Simulation summary

## gaseous TaH2⁻, triplet, anion of: tantalum dihydride
ωB97X-D3(BJ) results
remark: a ground state's spin is unsure
central atom–ligand distance d(Ta–H): 1.843 Å
H–Ta–H valence angle: 131 °